Calculated properties

When an O atom (neighbours Ga at 1.95 Å (which has 4 O), In at 2.12 Å (4 O), In at 2.18 Å (5 O), In at 2.41 Å (4 O); 2.93 Å from the defect) at an O vacancy (charge +1; the missing O was bonded to 2 In and 1 Ga; nearest metals In at 2.1 Å, In at 2.2 Å, Ga at 3.0 Å, In at 3.2 Å and Ga at 3.5 Å) in amorphous-phase InGaZnO4 is calculated with HSE06 on r²SCAN geometries (remark: not checked against measurements; a learned potential made the glass; it may ionize in a larger cell; this form is never the stable one in HSE06), the isotropic ¹⁷O hyperfine coupling is -155 MHz, the principal ¹⁷O hyperfine value (smallest in size) is -140 MHz, the principal ¹⁷O hyperfine value (middle in size) is -141 MHz and the principal ¹⁷O hyperfine value (largest in size) is -185 MHz. When an O atom (neighbours Ga at 1.83 Å (which has 4 O), Ga at 1.85 Å (4 O), Ga at 1.99 Å (4 O); 2.99 Å from the defect) at an O vacancy holding one H (charge 0; as H on metal; the missing O was bonded to 3 Ga; nearest metals Ga at 1.9 Å, Ga at 2.0 Å, Ga at 2.4 Å, Ga at 3.4 Å and Ga at 3.6 Å) in amorphous-phase Ga2O3 is calculated with LAK on r²SCAN geometries (remark: not checked against measurements; a learned potential made the glass; it may ionize in a larger cell; this form is never the stable one in HSE06), the isotropic ¹⁷O hyperfine coupling is -189 MHz, the principal ¹⁷O hyperfine value (smallest in size) is -183 MHz, the principal ¹⁷O hyperfine value (middle in size) is -183 MHz and the principal ¹⁷O hyperfine value (largest in size) is -200 MHz. We ran LAK on r²SCAN geometries on an O atom (neighbours In at 2.12 Å (which has 5 O), In at 2.14 Å (5 O), Zn at 2.14 Å (5 O), In at 2.23 Å (6 O); 3.18 Å from the defect) at an O vacancy (charge +1; the missing O was bonded to 1 In, 2 Ga and 1 Zn; nearest metals Ga at 1.8 Å, In at 1.9 Å, Ga at 2.5 Å, Zn at 2.6 Å and Ga at 3.8 Å) in amorphous 1:2:1 indium-gallium-zinc oxide (remark: not checked against measurements; a learned potential made the glass; this form is never the stable one in HSE06) and found that its isotropic ¹⁷O hyperfine coupling is -28.7 MHz, its principal ¹⁷O hyperfine value (smallest in size) is -19.2 MHz, its principal ¹⁷O hyperfine value (middle in size) is -19.4 MHz and its principal ¹⁷O hyperfine value (largest in size) is -47.4 MHz. We ran LAK on r²SCAN geometries on an O atom (neighbours Ga at 2.02 Å (which has 5 O), In at 2.07 Å (4 O), In at 2.11 Å (5 O); 2.94 Å from the defect) at an O vacancy (charge +1; the missing O was bonded to 4 In; nearest metals In at 2.1 Å, In at 2.2 Å, In at 2.4 Å, In at 2.5 Å and Ga at 3.4 Å) in non-crystalline In-Ga oxide of metal composition In:Ga = 2:1 (remark: not checked against measurements; a learned potential made the glass; it may ionize in a larger cell; this form is never the stable one in HSE06) and found that its isotropic ¹⁷O hyperfine coupling is -62.0 MHz, its principal ¹⁷O hyperfine value (smallest in size) is -50.6 MHz, its principal ¹⁷O hyperfine value (middle in size) is -50.9 MHz and its principal ¹⁷O hyperfine value (largest in size) is -84.5 MHz. We ran HSE06 on r²SCAN geometries on an O atom (neighbours Ga at 1.81 Å (which has 4 O), Zn at 1.99 Å (4 O), Zn at 2.01 Å (3 O); 2.86 Å from the defect) at an O vacancy holding one H (charge 0; as H on metal; the missing O was bonded to 1 Ga and 3 Zn; nearest metals Ga at 1.9 Å, Zn at 2.4 Å, Zn at 2.6 Å, Ga at 2.8 Å and Zn at 2.9 Å) in non-crystalline Ga-Zn oxide of metal composition Ga:Zn = 1:1 (remark: not checked against measurements; a learned potential made the glass; this form is never the stable one in HSE06) and found that its isotropic ¹⁷O hyperfine coupling is -42.9 MHz, its principal ¹⁷O hyperfine value (smallest in size) is -30.2 MHz, its principal ¹⁷O hyperfine value (middle in size) is -30.4 MHz and its principal ¹⁷O hyperfine value (largest in size) is -68.2 MHz. When an O atom (neighbours In at 2.07 Å (which has 4 O), Zn at 2.10 Å (5 O), In at 2.12 Å (5 O), In at 2.16 Å (5 O); 2.83 Å from the defect) with the most spin in its sphere at an O vacancy (charge +1; the missing O was bonded to 3 In; nearest metals In at 2.2 Å, In at 2.2 Å, In at 2.4 Å, Zn at 3.2 Å and Zn at 3.4 Å) in amorphous In-Zn oxide (In:Zn = 1:1) is calculated with r²SCAN (remark: not checked against measurements; a learned potential made the glass; it may ionize in a larger cell; this form is never the stable one in HSE06), the isotropic ¹⁷O hyperfine coupling is -84.0 MHz, the principal ¹⁷O hyperfine value (smallest in size) is -68.0 MHz, the principal ¹⁷O hyperfine value (middle in size) is -69.0 MHz and the principal ¹⁷O hyperfine value (largest in size) is -115 MHz. When an O atom (neighbours Ga at 1.81 Å (which has 3 O), Zn at 1.99 Å (4 O), In at 2.11 Å (6 O); 2.96 Å from the defect) at an O vacancy (charge +1; the missing O was bonded to 1 Ga and 2 Zn; nearest metals Zn at 1.8 Å, Ga at 1.9 Å, Zn at 2.3 Å, Zn at 3.5 Å and Zn at 3.6 Å) in amorphous 1:1:4 indium-gallium-zinc oxide is calculated with HSE06 on r²SCAN geometries (remark: not checked against measurements; a learned potential made the glass; this form is never the stable one in HSE06), the isotropic ¹⁷O hyperfine coupling is -55.0 MHz, the principal ¹⁷O hyperfine value (smallest in size) is -37.7 MHz, the principal ¹⁷O hyperfine value (middle in size) is -38.1 MHz and the principal ¹⁷O hyperfine value (largest in size) is -89.2 MHz. When an O atom (neighbours Ga at 1.83 Å (which has 5 O), Ga at 1.90 Å (5 O), In at 2.11 Å (4 O); 3.2 Å from the defect) at an O vacancy (charge +1; the missing O was bonded to 1 In and 3 Ga; nearest metals Ga at 2.1 Å, In at 2.1 Å, Ga at 2.2 Å, Ga at 2.4 Å and Ga at 3.2 Å) in non-crystalline In-Ga oxide of metal composition In:Ga = 1:2 is calculated with HSE06 on r²SCAN geometries (remark: not checked against measurements; a learned potential made the glass; it may ionize in a larger cell; this form is never the stable one in HSE06), the isotropic ¹⁷O hyperfine coupling is -85.0 MHz, the principal ¹⁷O hyperfine value (smallest in size) is -73.0 MHz, the principal ¹⁷O hyperfine value (middle in size) is -74.0 MHz and the principal ¹⁷O hyperfine value (largest in size) is -108 MHz. When an O atom (neighbours Ga at 1.86 Å (which has 4 O), In at 2.10 Å (5 O), In at 2.11 Å (4 O); 3.51 Å from the defect) at an O vacancy (charge +1; the missing O was bonded to 1 In, 1 Ga and 2 Zn; nearest metals Zn at 1.8 Å, In at 2.0 Å, Zn at 2.3 Å, Ga at 2.5 Å and Zn at 3.2 Å) in amorphous In-Ga-Zn oxide (In:Ga:Zn = 1:1:2) is calculated with r²SCAN (remark: not checked against measurements; a learned potential made the glass; it may ionize in a larger cell; this form is never the stable one in HSE06), the isotropic ¹⁷O hyperfine coupling is -66.9 MHz, the principal ¹⁷O hyperfine value (smallest in size) is -58.4 MHz, the principal ¹⁷O hyperfine value (middle in size) is -58.6 MHz and the principal ¹⁷O hyperfine value (largest in size) is -83.5 MHz. When an O atom (neighbours Zn at 1.92 Å (which has 3 O), Zn at 1.95 Å (4 O), Zn at 1.97 Å (4 O), Zn at 2.11 Å (4 O); 3.3 Å from the defect) at an O vacancy holding one H (charge 0; as H on metal; the missing O was bonded to 2 In and 1 Zn; nearest metals In at 2.3 Å, Zn at 2.5 Å, Zn at 2.6 Å, In at 2.7 Å and In at 2.8 Å) in amorphous In-Zn oxide (In:Zn = 1:5) is calculated with r²SCAN (remark: not checked against measurements; a learned potential made the glass; the structure isn't a minimum in HSE06; this form is never the stable one in HSE06), the isotropic ¹⁷O hyperfine coupling is -27.6 MHz, the principal ¹⁷O hyperfine value (smallest in size) is -18.0 MHz, the principal ¹⁷O hyperfine value (middle in size) is -18.1 MHz and the principal ¹⁷O hyperfine value (largest in size) is -46.8 MHz. When an O atom (neighbours Ga at 1.81 Å (which has 4 O), Ga at 1.90 Å (3 O), Ga at 1.97 Å (5 O); 3.77 Å from the defect) at an O vacancy holding one H (charge 0; as H on metal; the missing O was bonded to 3 Ga; nearest metals Ga at 1.8 Å, Ga at 1.9 Å, Ga at 2.8 Å, Ga at 2.9 Å and Zn at 3.4 Å) in amorphous Ga-Zn oxide (Ga:Zn = 5:1) is calculated with r²SCAN (remark: not checked against measurements; a learned potential made the glass; the structure isn't a minimum in HSE06; this form is never the stable one in HSE06), the isotropic ¹⁷O hyperfine coupling is -82.0 MHz, the principal ¹⁷O hyperfine value (smallest in size) is -66.0 MHz, the principal ¹⁷O hyperfine value (middle in size) is -66.0 MHz and the principal ¹⁷O hyperfine value (largest in size) is -114 MHz. We ran LAK on r²SCAN geometries on an O atom (neighbours Ga at 1.88 Å (which has 4 O), Ga at 2.09 Å (3 O), Zn at 2.12 Å (5 O), In at 2.16 Å (4 O); 2.49 Å from the defect) at an O vacancy (charge +1; the missing O was bonded to 1 In and 2 Ga; nearest metals Ga at 1.7 Å, In at 2.1 Å, Ga at 2.3 Å, Ga at 3.2 Å and Ga at 3.7 Å) in amorphous 2:3:1 indium-gallium-zinc oxide (remark: not checked against measurements; a learned potential made the glass; this form is never the stable one in HSE06) and found that its isotropic ¹⁷O hyperfine coupling is -63.1 MHz, its principal ¹⁷O hyperfine value (smallest in size) is -54.9 MHz, its principal ¹⁷O hyperfine value (middle in size) is -55.2 MHz and its principal ¹⁷O hyperfine value (largest in size) is -79.1 MHz.